DFT results

| Compound | Space group | Theory | net magnetic moment μ [μB/atom] |
|---|---|---|---|
| NaAlSn5 | Cmc21 | r2SCAN+rVV10 | 0.00 |